Computed values

We ran harmonic transition-state theory on optB88-vdW//rev-vdW-DF2 on the reaction Hf(NH2)F3* + H* → Hf(NH2)F2* + HF* on Hf/N-terminated HfN(100) (remark: the same calculation in rev-vdW-DF2 missed its lab check on barriers; a lower path, on which other bonds change too, may exist; freeing the products takes more than this barrier; a much lower path may exist; the saddle is mainly another motion than the bond's breaking; a reactant or product has no intact minimum) and found that its log10(k<sub>f</sub>/s⁻¹) at 200 °C, per site at unit coverages is -21.1, its log10(k<sub>f</sub>/s⁻¹) at 300 °C, per site at unit coverages is -15.0 and its log10(k<sub>f</sub>/s⁻¹) at 400 °C, per site at unit coverages is -10.6.
When the transfer of one hydrogen atom from N<sub>2</sub>H<sub>4</sub>* to the surface, leaving NH<sub>2</sub>NH*, on Rh(111) initially covered with 1.3 Cp rings/nm² (1.57 nm² cell) is calculated with harmonic transition-state theory on optB88-vdW//rev-vdW-DF2 (remark: the same calculation in rev-vdW-DF2 missed its lab check on clean surfaces' barriers), the log₁₀ of the forward rate constant k<sub>f</sub> (s⁻¹) at 200 °C is 6.8, the log₁₀ of the forward rate constant k<sub>f</sub> (s⁻¹) at 300 °C is 7.9, the log₁₀ of the forward rate constant k<sub>f</sub> (s⁻¹) at 400 °C is 8.6 and the log10 of the site-normalized backward rate constant in s⁻¹ at unit coverages, 300 °C is 3.7.
We ran harmonic transition-state theory on optB88-vdW//rev-vdW-DF2 on the splitting of surface-bound N<sub>2</sub>H<sub>4</sub> into 2 surface-bound NH<sub>2</sub> fragments on the (211) face of iridium already carrying 1.8 CH<sub>2</sub>CHCH<sub>2</sub> per square nanometer (1.09 nm² cell) (remark: the same calculation in rev-vdW-DF2 missed its lab check on clean surfaces' barriers) and found that its log₁₀ of the forward rate constant k<sub>f</sub> (s⁻¹) at 200 °C is 12.0, its log₁₀ of the forward rate constant k<sub>f</sub> (s⁻¹) at 300 °C is 12.3, its log₁₀ of the forward rate constant k<sub>f</sub> (s⁻¹) at 400 °C is 12.5 and its log10 of the site-normalized backward rate constant in s⁻¹ at unit coverages, 300 °C is -10.7.
When the reaction NiCl2* → NiCl* + Cl* on Al/Ni-terminated NiAl(110) precovered with 7.5 CH3 per nm² (0.94 nm² cell) is calculated with harmonic transition-state theory on r2SCAN+rVV10//rev-vdW-DF2 (remark: the same calculation in rev-vdW-DF2 missed its lab check on clean surfaces' barriers; the layer rearranges into a higher form than its reference, and a lower one may exist; the layer has a lower arrangement that the search missed; the saddle has no imaginary mode on a rigid slab; the barrier may be too low, as DFT didn't follow the whole path), the log₁₀ of the forward rate constant k<sub>f</sub> (s⁻¹) at 200 °C is 6.8, the log₁₀ of the forward rate constant k<sub>f</sub> (s⁻¹) at 300 °C is 7.8 and the log₁₀ of the forward rate constant k<sub>f</sub> (s⁻¹) at 400 °C is 8.6.
We ran harmonic transition-state theory on optB88-vdW//rev-vdW-DF2 on the reaction MoCp(CO)2(NO)* → Mo(CO)2(NO)* + (Cp)* on Mo(321) precovered with 10.8 H per nm² (1.67 nm² cell) (remark: the same calculation in rev-vdW-DF2 missed its lab check on clean surfaces' barriers; an adsorbed state may be short-lived; the barrier may be far too high, as the path may not begin at the reactant's lowest pose; only an estimate, as no saddle converged; may be too fast, as any rise to the separated fragments isn't counted) and found that its log₁₀ of the forward rate constant k<sub>f</sub> (s⁻¹) at 200 °C is -15.5, its log₁₀ of the forward rate constant k<sub>f</sub> (s⁻¹) at 300 °C is -10.4 and its log₁₀ of the forward rate constant k<sub>f</sub> (s⁻¹) at 400 °C is -6.9.
We ran harmonic transition-state theory on rev-vdW-DF2 on the reaction HN(CH3)2* → N(CH3)2* + H* on Si/Ti-terminated Ti5Si3(0001) (remark: this method missed its lab check on barriers; the program warned about an electronic state) and found that its log₁₀ of the forward rate constant k<sub>f</sub> (s⁻¹) at 200 °C is 7.4, its log₁₀ of the forward rate constant k<sub>f</sub> (s⁻¹) at 300 °C is 8.4, its log₁₀ of the forward rate constant k<sub>f</sub> (s⁻¹) at 400 °C is 9.2, its log10 of the site-normalized backward rate constant in s⁻¹ at unit coverages, 300 °C is -6.3 and its log₁₀ of the surface reaction probability per collision from the gas phase at 300 °C is 0.0.
We ran harmonic transition-state theory on optB88-vdW//rev-vdW-DF2 on the CH<sub>2</sub>NH* → CHNH* + H* step on a η2-CuAl(001) slab with Al/Cu termination, Miller indices referred to axes b < c < a (remark: the same calculation in rev-vdW-DF2 missed its lab check on barriers) and found that its log₁₀ of the forward rate constant k<sub>f</sub> (s⁻¹) at 200 °C is 7.1, its log₁₀ of the forward rate constant k<sub>f</sub> (s⁻¹) at 300 °C is 8.2, its log₁₀ of the forward rate constant k<sub>f</sub> (s⁻¹) at 400 °C is 9.0, its log10 of the site-normalized backward rate constant in s⁻¹ at unit coverages, 300 °C is 10.4 and its log₁₀ of the surface reaction probability per collision from the gas phase at 300 °C is 0.0.
When fluorine transfer to the surface (SiF<sub>4</sub>* → SiF<sub>3</sub>* + F*) on tetragonal WSi<sub>2</sub>(112) with Si termination and an initial Si adatom density of 14.5 nm⁻² (1.24 nm² cell) is calculated with harmonic transition-state theory on r2SCAN+rVV10//rev-vdW-DF2 (remark: the same calculation in rev-vdW-DF2 missed its lab check on clean surfaces' barriers; an adsorbed state may be short-lived; the barrier may be far too high, as the path may not begin at the reactant's lowest pose; the search may have missed a lower arrangement of the layer; DFT didn't follow the whole path), the log₁₀ of the forward rate constant k<sub>f</sub> (s⁻¹) at 200 °C is 3.8, the log₁₀ of the forward rate constant k<sub>f</sub> (s⁻¹) at 300 °C is 5.1 and the log₁₀ of the forward rate constant k<sub>f</sub> (s⁻¹) at 400 °C is 6.1.
We ran harmonic transition-state theory on optB88-vdW//rev-vdW-DF2 on the CHOH* → HCO* + H* step on the (101) face of Al/Cu-terminated θ-CuAl<sub>2</sub> (remark: the same calculation in rev-vdW-DF2 missed its lab check on barriers) and found that its log₁₀ of the forward rate constant k<sub>f</sub> (s⁻¹) at 200 °C is 8.0, its log₁₀ of the forward rate constant k<sub>f</sub> (s⁻¹) at 300 °C is 8.9 and its log₁₀ of the forward rate constant k<sub>f</sub> (s⁻¹) at 400 °C is 9.5.
When the fragmentation of surface-bound SiH<sub>3</sub>CH<sub>3</sub> into CH<sub>3</sub> and SiH<sub>3</sub> adsorbates on Si-terminated Mo<sub>3</sub>Si(110) after preadsorption of 5.9 × 10¹⁴ I atoms/cm² (1.35 nm² cell) is calculated with harmonic transition-state theory on optB88-vdW//rev-vdW-DF2 (remark: the same calculation in rev-vdW-DF2 missed its lab check on clean surfaces' barriers; the layer rearranges into a higher form than its reference, and a lower one may exist), the log₁₀ of the forward rate constant k<sub>f</sub> (s⁻¹) at 200 °C is -9.3, the log₁₀ of the forward rate constant k<sub>f</sub> (s⁻¹) at 300 °C is -6.1, the log₁₀ of the forward rate constant k<sub>f</sub> (s⁻¹) at 400 °C is -3.8 and the log10 of the unblocked reaction probability per gas-surface encounter at 300 °C (no blocking by the layer) is -18.4.
When the reaction Co(tmeda)Cl2* + O* → Co(CH3N(CH3)CH2CHN(CH3)CH3)Cl2* + OH* on Co(0001) (tmeda: tetramethylethylenediamine) is calculated with harmonic transition-state theory on r2SCAN+rVV10//rev-vdW-DF2 (remark: the same calculation in rev-vdW-DF2 missed its lab check on barriers; a bond is so stretched that an adsorbate may be little more than its pieces; its magnetic state may differ from rev-vdW-DF2's; the barrier may be far too high, as the path may not begin at the reactant's lowest pose; further bonds break past the saddle), the log10(k<sub>f</sub>/s⁻¹) at 200 °C, per site at unit coverages is -13.5, the log10(k<sub>f</sub>/s⁻¹) at 300 °C, per site at unit coverages is -8.5 and the log10(k<sub>f</sub>/s⁻¹) at 400 °C, per site at unit coverages is -5.0.
When the reaction SiH3CH3* → CH3* + SiH3* on Si-terminated tetragonal MoSi2(112) precovered with 4.0 PF3 per nm² (1.24 nm² cell) is calculated with harmonic transition-state theory on RPBE//rev-vdW-DF2 (remark: the surface itself rearranges; the layer rearranges into a lower form than its reference; the layer has a lower arrangement that the search missed; counts from the reactant's rearranged layer; the top may be too high, as its layer is in a higher form than the reactant's; the search may have missed a lower arrangement of the layer; only an estimate, as no saddle converged; the reactant is unbound in this method, so this means little), the log₁₀ of the forward rate constant k<sub>f</sub> (s⁻¹) at 200 °C is -8.0, the log₁₀ of the forward rate constant k<sub>f</sub> (s⁻¹) at 300 °C is -4.6 and the log₁₀ of the forward rate constant k<sub>f</sub> (s⁻¹) at 400 °C is -2.2.
We ran harmonic transition-state theory on optB88-vdW//rev-vdW-DF2 on the surface reaction HCOOH_ads → HCOO_ads + H_ads on Ru(0001) with 5.9 × 10¹⁴ cm⁻² of preadsorbed O (1.02 nm² cell) (remark: the same calculation in rev-vdW-DF2 missed its lab check on clean surfaces' barriers) and found that its log₁₀ of the forward rate constant k<sub>f</sub> (s⁻¹) at 200 °C is 8.8, its log₁₀ of the forward rate constant k<sub>f</sub> (s⁻¹) at 300 °C is 9.6, its log₁₀ of the forward rate constant k<sub>f</sub> (s⁻¹) at 400 °C is 10.1 and its log10 of the site-normalized backward rate constant in s⁻¹ at unit coverages, 300 °C is 5.8.
We ran harmonic transition-state theory on optB88-vdW//rev-vdW-DF2 on the dissociation of adsorbed Si<sub>2</sub>Cl<sub>6</sub> into adsorbed SiCl<sub>2</sub>SiCl<sub>3</sub> and Cl on PF<sub>3</sub>-precovered Ni/Si-terminated NiSi(111) (2.6 PF<sub>3</sub>/nm²) (1.16 nm² cell) (remark: the same calculation in rev-vdW-DF2 missed its lab check on clean surfaces' barriers; the saddle is mainly another motion than the bond's breaking; may be too fast, as any rise to the separated fragments isn't counted) and found that its log₁₀ of the forward rate constant k<sub>f</sub> (s⁻¹) at 200 °C is 5.5, its log₁₀ of the forward rate constant k<sub>f</sub> (s⁻¹) at 300 °C is 6.6, its log₁₀ of the forward rate constant k<sub>f</sub> (s⁻¹) at 400 °C is 7.4 and its log10 of the unblocked reaction probability per gas-surface encounter at 300 °C (no blocking by the layer) is -4.9.
We ran harmonic transition-state theory on optB88-vdW//rev-vdW-DF2 on the reaction NiCp(NO)* → Ni(Cp)* + NO* on Ni-terminated δ-Ni2Si(100) (axes b < a < c) (remark: the same calculation in rev-vdW-DF2 missed its lab check on barriers; an adsorbate's ring lies on the surface, and has nearly left its metal) and found that its log₁₀ of the forward rate constant k<sub>f</sub> (s⁻¹) at 200 °C is 7.7, its log₁₀ of the forward rate constant k<sub>f</sub> (s⁻¹) at 300 °C is 8.8 and its log₁₀ of the forward rate constant k<sub>f</sub> (s⁻¹) at 400 °C is 9.6.
When loss of one H atom from adsorbed NH<sub>2</sub> to the surface, forming NH* and H*, on Si-terminated Mo<sub>5</sub>Si<sub>3</sub>(110) is calculated with harmonic transition-state theory on rev-vdW-DF2 (remark: this method missed its lab check on barriers), the log₁₀ of the forward rate constant k<sub>f</sub> (s⁻¹) at 200 °C is 0.6, the log₁₀ of the forward rate constant k<sub>f</sub> (s⁻¹) at 300 °C is 2.7, the log₁₀ of the forward rate constant k<sub>f</sub> (s⁻¹) at 400 °C is 4.3 and the log10 of the site-normalized backward rate constant in s⁻¹ at unit coverages, 300 °C is -0.1.
We ran harmonic transition-state theory on RPBE//rev-vdW-DF2 on the reaction Si3H8* → SiH3SiH2* + SiH3* on Si-terminated CoSi2(111) precovered with 3.4 acac per nm² (1.49 nm² cell, acac: acetylacetonate) (remark: the layer has a lower arrangement that the search missed; the barrier may be too low, as DFT didn't follow the whole path; the reactant is unbound in this method, so this means little) and found that its log₁₀ of the forward rate constant k<sub>f</sub> (s⁻¹) at 200 °C is -11.5, its log₁₀ of the forward rate constant k<sub>f</sub> (s⁻¹) at 300 °C is -7.5 and its log₁₀ of the forward rate constant k<sub>f</sub> (s⁻¹) at 400 °C is -4.7.
When the reaction Al(CH3CH(CH2)CH3)Cl2* → AlCl2* + CH3CH(CH2)CH3* on Al/Ru-terminated RuAl(110) is calculated with harmonic transition-state theory on optB88-vdW//rev-vdW-DF2 (remark: the same calculation in rev-vdW-DF2 missed its lab check on barriers), the log₁₀ of the forward rate constant k<sub>f</sub> (s⁻¹) at 200 °C is 6.8, the log₁₀ of the forward rate constant k<sub>f</sub> (s⁻¹) at 300 °C is 7.9, the log₁₀ of the forward rate constant k<sub>f</sub> (s⁻¹) at 400 °C is 8.7, the log10 of the site-normalized backward rate constant in s⁻¹ at unit coverages, 300 °C is 9.7 and the log₁₀ of the surface reaction probability per collision from the gas phase at 300 °C is 0.0.
When the decomposition of Co(CO)<sub>3</sub>(NO)* to Co(CO)<sub>2</sub>(NO)* + CO* on H-covered Co/Si-terminated CoSi(100) at 12.8 H/nm² (1.17 nm² cell) is calculated with harmonic transition-state theory on rev-vdW-DF2 (remark: this method missed its lab check on clean surfaces' barriers; the layer rearranges into a higher form than its reference, and a lower one may exist; an adsorbed state may be short-lived; it may split as it lands; the barrier may be far too high, as the top wasn't joined to the reactant; no saddle, as the path falls straight to the products; may be too fast, as any rise to the separated fragments isn't counted), the log₁₀ of the forward rate constant k<sub>f</sub> (s⁻¹) at 200 °C is 9.8, the log₁₀ of the forward rate constant k<sub>f</sub> (s⁻¹) at 300 °C is 10.2 and the log₁₀ of the forward rate constant k<sub>f</sub> (s⁻¹) at 400 °C is 10.6.
When the reaction TaCp2* + H* → Ta(Cp)* + CpH* on N-terminated ε-TaN(10-11) is calculated with harmonic transition-state theory on rev-vdW-DF2 (remark: this method missed its lab check on barriers; the barrier may be far too high, as the path may not begin at the reactant's lowest pose), the log10(k<sub>f</sub>/s⁻¹) at 200 °C, per site at unit coverages is -19.3, the log10(k<sub>f</sub>/s⁻¹) at 300 °C, per site at unit coverages is -13.4, the log10(k<sub>f</sub>/s⁻¹) at 400 °C, per site at unit coverages is -9.2 and the log10 of the site-normalized backward rate constant in s⁻¹ at unit coverages, 300 °C is -9.7.
When the reaction Ti(CH3)2Cp2* + H* → Ti(CH3)2(Cp)* + CpH* on Si-terminated TiSi(210) (axes b < c < a) is calculated with harmonic transition-state theory on RPBE//rev-vdW-DF2 (remark: the path may rise further; only an estimate, as no saddle converged), the log10(k<sub>f</sub>/s⁻¹) at 200 °C, per site at unit coverages is -1.8, the log10(k<sub>f</sub>/s⁻¹) at 300 °C, per site at unit coverages is 0.8, the log10(k<sub>f</sub>/s⁻¹) at 400 °C, per site at unit coverages is 2.7 and the log10 of the site-normalized backward rate constant in s⁻¹ at unit coverages, 300 °C is 5.3.
We ran harmonic transition-state theory on r2SCAN+rVV10//rev-vdW-DF2 on the surface step H<sub>2</sub>O* + Cl* → HCl* + OH* on the Al-terminated (110) surface of D0_23 ZrAl<sub>3</sub> (remark: the same calculation in rev-vdW-DF2 missed its lab check on barriers) and found that its log10(k<sub>f</sub>/s⁻¹) at 200 °C, per site at unit coverages is 4.3, its log10(k<sub>f</sub>/s⁻¹) at 300 °C, per site at unit coverages is 5.7, its log10(k<sub>f</sub>/s⁻¹) at 400 °C, per site at unit coverages is 6.6 and its log10 of the site-normalized backward rate constant in s⁻¹ at unit coverages, 300 °C is 8.9.
When the reaction CH<sub>3</sub>N(C)CH<sub>2</sub>C(CH<sub>3</sub>)O* + O* → CH<sub>3</sub>N(C)CH<sub>2</sub>C(CH<sub>2</sub>)O* + OH* on the Ni(111) surface is calculated with harmonic transition-state theory on RPBE//rev-vdW-DF2 (remark: the barrier may be too low, as DFT didn't follow the whole path), the log10(k<sub>f</sub>/s⁻¹) at 200 °C, per site at unit coverages is 8.9, the log10(k<sub>f</sub>/s⁻¹) at 300 °C, per site at unit coverages is 9.6, the log10(k<sub>f</sub>/s⁻¹) at 400 °C, per site at unit coverages is 10.2 and the log10 of the site-normalized backward rate constant in s⁻¹ at unit coverages, 300 °C is 8.7.
We ran harmonic transition-state theory on RPBE//rev-vdW-DF2 on AlH(CH<sub>3</sub>)<sub>2</sub>* dissociation into Al(CH<sub>3</sub>)<sub>2</sub>* and H* on Al-terminated Al<sub>3</sub>Ti(110) with 15.0 preadsorbed F atoms per nm² (1.4 nm² cell) (remark: the surface itself rearranges; an adsorbed state may be short-lived; the layer has a lower arrangement that the search missed; the saddle has no imaginary mode on a rigid slab; may include a further rebuilding of the surface) and found that its log₁₀ of the forward rate constant k<sub>f</sub> (s⁻¹) at 200 °C is 10.9, its log₁₀ of the forward rate constant k<sub>f</sub> (s⁻¹) at 300 °C is 11.2 and its log₁₀ of the forward rate constant k<sub>f</sub> (s⁻¹) at 400 °C is 11.4.
When the elementary step Ti(C<sub>6</sub>H<sub>6</sub>)<sub>2</sub>* → Ti(C<sub>6</sub>H<sub>6</sub>)* + C<sub>6</sub>H<sub>6</sub>* on the Si-terminated C54-TiSi<sub>2</sub>(111) slab bearing 8.8 Cl per nm² (1.82 nm² cell) is calculated with harmonic transition-state theory on optB88-vdW//rev-vdW-DF2 (remark: the same calculation in rev-vdW-DF2 missed its lab check on clean surfaces' barriers; the surface itself rearranges; an adsorbed state may be short-lived; the layer has a lower arrangement that the search missed; the barrier may be far too high, as the path may not begin at the reactant's lowest pose; the layer rearranges into a higher form than its reference, and a lower one may exist; may include a further rebuilding of the surface; DFT didn't follow the whole path; may be too fast, as any rise to the separated fragments isn't counted), the log₁₀ of the forward rate constant k<sub>f</sub> (s⁻¹) at 200 °C is 10.5, the log₁₀ of the forward rate constant k<sub>f</sub> (s⁻¹) at 300 °C is 10.9 and the log₁₀ of the forward rate constant k<sub>f</sub> (s⁻¹) at 400 °C is 11.1.
We ran harmonic transition-state theory on r2SCAN+rVV10//rev-vdW-DF2 on dissociation of adsorbed Si<sub>3</sub>H<sub>8</sub> into adsorbed SiH<sub>3</sub>SiH<sub>2</sub>SiH<sub>2</sub> and an adsorbed H atom on Si-terminated MnP-type RhSi(011) (axes b < a < c) (remark: the same calculation in rev-vdW-DF2 missed its lab check on barriers; it probably has a faster way to split) and found that its log₁₀ of the forward rate constant k<sub>f</sub> (s⁻¹) at 200 °C is 12.9, its log₁₀ of the forward rate constant k<sub>f</sub> (s⁻¹) at 300 °C is 12.9, its log₁₀ of the forward rate constant k<sub>f</sub> (s⁻¹) at 400 °C is 12.9 and its log10 of the site-normalized backward rate constant in s⁻¹ at unit coverages, 300 °C is 2.5.